Calculated properties

At the r²SCAN with semicore states level, a Zn atom (bonded to 5 O at 2.01 to 2.28 Å) in In-Zn-O in the amorphous phase (In:Zn at. ratio 1:3) (defect-free, quenched sample 4) (remark: such values missed their lab check; a learned potential made the glass; the sign means little, as η is near 1) shows a ⁶⁷Zn C_Q of 15.1 MHz. According to r²SCAN, a Zn atom (with a share of the trapped electrons; neighbours O at 1.92, 1.96 and 2.02 Å; nearest metal In at 2.67 Å; 1.98 Å from the defect) at an O vacancy (charge 0; the missing O was bonded to 2 In and 2 Zn; nearest metals In at 2.0 Å, Zn at 2.0 Å, Zn at 2.1 Å, In at 2.4 Å and Zn at 3.4 Å) in amorphous In-Zn oxide (In:Zn = 1:2) (remark: such values missed their lab check; a learned potential made the glass; it may ionize in a larger cell; the sign means little, as η is near 1) has a ⁶⁷Zn C_Q of -26.9 MHz and an electric-field-gradient (EFG) asymmetry η of 0.99.